Computed values

Formula	Symmetry	System	Functional	Exciton binding energy (lowest direct state) [eV]	E_opt (first bright exciton) [eV]
rhombohedral Pt3TeS4Se	No. 146	sheet, 1 layer	HSE06+BSE	0.618	1.663